## V4Au3 (P6/mmm)
r2SCAN results
remark: doubtful: two programs disagree under PBEsol
nearest-neighbor distance averaged over all atoms: 2.460 Å
⟨d$_{NN}$⟩ for V: 2.358 Å

## ZnPdLa$_2$As$_2$O$_2$ (No. 115), +1.6% uniaxial strain along [100], other dimensions held
r2SCAN results
nearest-neighbor distance averaged over all atoms: 2.460 Å
smallest first-neighbour distance of arsenic: 2.535 Å
distance from arsenic to the furthest atom in its first coordination sphere: 2.553 Å

## NbLi$_2$SbO$_6$ (No. 148), on the lattice of Li2NbBiO6
HSE06 results
nearest-neighbor distance averaged over all atoms: 2.005 Å
mean Sb-site bond distance (CN = 6): 2.002 Å

## Mn$_8$Pd (No. 139), on the lattice of PdNi8
r2SCAN results
nearest-neighbor distance averaged over all atoms: 2.373 Å
mean Mn-site bond distance (CN = 12): 2.494 Å

## AgY$_2$Ga (No. 225), on the lattice of MgY2Ag
r2SCAN results
nearest-neighbor distance averaged over all atoms: 3.215 Å
mean Ga-site bond distance (CN = 8): 3.215 Å

## Ni$_5$Ag (No. 47), on the lattice of AgCu5
r2SCAN results
nearest-neighbor distance averaged over all atoms: 2.482 Å
mean distance between the Ni site and its first-shell neighbors: 2.561 Å

## K$_3$As (No. 194), on the lattice of K3P
HSE06 results
nearest-neighbor distance averaged over all atoms: 3.310 Å
mean As-site bond distance (CN = 11): 3.520 Å

## NiP2O6 (C2/m)
PBEsol results
nearest-neighbor distance averaged over all atoms: 1.587 Å
a: 9.534 Å
unit-cell parameter b: 2.720 Å
mean P-site bond distance (CN = 4): 1.578 Å

## InCuPtSc (No. 216), on the lattice of ScPtPdIn
r2SCAN results
nearest-neighbor distance averaged over all atoms: 2.830 Å
mean Cu-site bond distance (CN = 8): 2.830 Å

## RhZnScO$_4$ (No. 74), +1.5% biaxial strain in the (100) plane, other dimensions held
r2SCAN results
nearest-neighbor distance averaged over all atoms: 2.025 Å
smallest first-neighbour distance of rhodium: 2.084 Å
distance from rhodium to the furthest atom in its first coordination sphere: 2.086 Å

## alpha-GaAgO$_2$, +6.75% shear strain between [1-100] and [11-20]
PBEsol results
nearest-neighbor distance averaged over all atoms: 1.990 Å
smallest first-neighbour distance of silver: 2.083 Å
distance from silver to the furthest atom in its first coordination sphere: 2.083 Å

## NiW$_2$ (No. 65), on the lattice of W2Mo
r2SCAN results
nearest-neighbor distance averaged over all atoms: 2.657 Å
mean Ni-site bond distance (CN = 8): 2.719 Å